Computed values

Within DFT (PBEsol), a Hf5Rh4Zn(110) slab (P4/mmm) (9.3 Å thick film) is found to have a work function of 4.11 eV.
Y2VAsO8 (I-4m2) was studied in rSCAN (remark: doubtful: it includes the strain energy of another functional's geometry), where its formation energy equals -3.01 eV per atom.
Within DFT (PBEsol), In on the Mn site (InMn) (next to 4 Co and 4 Mn) in inverse Heusler Mn2CoGa (F-43m) (substitution level 1/16) (remark: doubtful) is found to have a density of states within about 0.4 eV of the Fermi level of 0.639 states/eV per atom, a spin polarisation near the Fermi level of 49.43 %, a net spin moment of the cell of 12.1 μB and a largest spin moment on one atom of 2.646 μB.
A neutral vacancy on the Sn sublattice (VSn) in SrSnS2F (P4/nmm) (supercell of 40 atoms) was studied in r2SCAN+SOC, where its density of states within about 0.4 eV of the Fermi level equals 0.301 states/eV per atom.
an Au8CuIn2(001) slab (Immm) (17.7 Å thick film) was studied in HISS, where its work function equals 4.52 eV.
Within hybrid DFT (HSE06), Ta3C2N (Ama2) (remark: doubtful: it includes the strain energy of another functional's geometry) is found to have an energy of mixing from TaN and TaC in the P-62m structure of -39.60 meV/atom.
Within DFT (r2SCAN), Ga2Al2NP3 (P3m1) is found to have a computed smallest direct gap of 0.554 eV.
Within DFT (PBEsol), Cu4PdO8 (F-43m) is found to have a formation energy of -0.23 eV per atom.
Within r2SCAN+D3(BJ)-ATM, a neutral Li vacancy in Li4Ca3Si2N6 (C2/m) (30-atom cell) (remark: doubtful: the moment doesn't fit the electron count, so bands are partly filled on this k-mesh) is found to have a net spin moment of the cell of 0.666 μB and a largest spin moment on one atom of 0.078 μB.
CuPt3Co4O8 (R-3m) was studied in PET-OMAD-S (machine-learned potential), where its elastic constant C44 equals 70.80 GPa, its highest zone-centre vibration of the computed cell equals 717.9 cm⁻¹, its energy of mixing from PtCoO2 and CuCoO2 in the R-3m structure equals 1.559 meV/atom, its Poisson's ratio (Hill average) equals 0.319, its longitudinal speed of sound in a polycrystal equals 5.938 km/s and its transverse speed of sound in a polycrystal equals 3.064 km/s.
Within rVV10, WMo2VTe8 (P-6m2) is found to have a largest spin moment on one atom of 1.029 μB.
A (11-20) film of LaIrAs2 (about 10 Å thick (on the ordered crystal's own axes)) was studied in DFT (PBEsol), where its lattice constant a equals 6.056 Å, its lattice constant b equals 7.039 Å, its mean distance to the nearest neighbour equals 2.582 Å and its height between the outermost atoms equals 8.408 Å.
In2Ga2N3As (Cm) was studied in DFT (PBEsol), where its lowest optical phonon at the zone centre (negative if imaginary) equals 47.80 cm⁻¹.
Within rVV10, a two-dimensional crystal of SnGeSe4 (C2/c) (layer count 2) is found to have an electron affinity of 5.84 eV.
Within DFT (PBEsol), Nb on the W site (NbW) (site 2 of 2) in HfW3C4 (P-1) (substitution level 1/12) is found to have a substitution energy of -1.82 eV.
a BaIn4Bi2(001) slab (P4_2/mnm) (8.0 Å thick film) was studied in DFT (r2SCAN), where its mean distance to the nearest neighbour equals 3.209 Å, its distance between the film's outermost nuclei equals 5.520 Å and its shortest distance between two atoms equals 3.032 Å.
a Cu3Au-type VIr3(311) slab (4.6 Å thick film) was studied in DFT (LDA), where its density of states within about 0.2 eV of the Fermi level equals 1.087 states/eV per atom.
YFeSi (P4/nmm) was studied in DFT (r2SCAN), where its volume equals 17.6 Å³ per atom.
Within DFT (r2SCAN), a Pt2Pd2Sn(110) slab (C2/m) (10.2 Å thick film) is found to have a work function of 4.84 eV.
Within DFT (PBEsol), TaTiRh2Cu8 (P-4m2) is found to have a density of states within about 0.4 eV of the Fermi level of 0.530 states/eV per atom and an energy of mixing from TaRhCu4 and TiRhCu4 in the F-43m structure of -2.881 meV/atom.
Within hybrid DFT (HSE06), the (110) surface of HfNb2CN2 (I4mm) (8.9 Å film) is found to have a work function of 2.90 eV.
Within DFT (r2SCAN), a Lu substitutional (LuSn) in α-elemental tin (substitution level 1/32) is found to have a lattice constant a of 6.594 Å, a mean distance from the doped site to its 4 nearest neighbours of 2.952 Å and a change in volume per atom of 1.230 %.
Li on the Nb site (LiNb) in niobium(II) sulfide (NbS) (P-3m1) (substitution level 1/18) was studied in DFT (r2SCAN), where its density of states within about 0.4 eV of the Fermi level equals 0.544 states/eV per atom.
Within hybrid DFT (HSE06), C on the Si site (CSi) in hexagonal tungsten silicide (P6_222) (substitution level 1/18) is found to have a computed widest gap near the Fermi level of 0.244 eV and a computed gap between filled and empty levels of 0.244 eV. In the lab, WSi2 (hexagonal, P6222) shows a band gap of 0.4 eV (film, from temperature dependence of resistivity, resistivity versus temperature).
Al5GaNP3As2 (Pm) was studied in mTASK, where its hole mass (harmonic mean over directions) equals 0.344 m_e.
Within hybrid DFT (HSE06), Bi on the Mg site (BiMg) (site 2 of 2) in dimagnesium silicate (Mg2SiO4) (P-3m1) (substitution level 1/12) is found to have a lattice constant c of 4.851 Å, a mean distance from the doped site to its 6 nearest neighbours of 2.425 Å and a change in volume per atom of 6.896 %.
ScAl3Se4Te2 (C2) was studied in DFT (PBEsol) (remark: doubtful: the cell and its end members may not have kept one structure), where its energy of mixing from Sc2Se2Te and Al2Se2Te in the Immm structure equals 18.90 meV/atom.
Within DFT (PBEsol), a HfTaNb(11-20) slab (P3m1) (11.7 Å thick film) is found to have a work function of 4.63 eV.
WSi3O8 (C222) was studied in WC, where its density of states within about 0.4 eV of the Fermi level equals 0.462 states/eV per atom.
Within MACE-MPA-0 (machine-learned potential), the (110) surface of Zr4AgZn (P4/mmm) (9.2 Å film) is found to have a surface energy of 1.51 J/m².
Within DFT (LDA), TiWAl6 (C2/m) is found to have a density of states within about 0.4 eV of the Fermi level of 0.305 states/eV per atom.
Within hybrid DFT (HSE06), a Hf4CuZn(101) slab (P4/mcc) (5.9 Å thick film) is found to have a work function of 3.73 eV.